DFT results

rhombohedral BaTiO₃, Sr_Ti by r2SCAN => Q_Bader(Sr), q = 0 1.55 e
SrF2(111), top Sr atom (originally bonded to 7 F) carrying 2 Br (the surface has 2 F fewer), 1.29 nm² cell by r²SCAN+rVV10 (remark: a state may be metastable) => Bader atomic charge of Sr 1.67 e, sum of the Bader charges of the ligands -1.61 e, outward shift of the Sr atom 0.03 angstrom, shortest strontium–surface bond length 2.42 angstrom, number of unbroken bonds between the Sr atom and the surface 5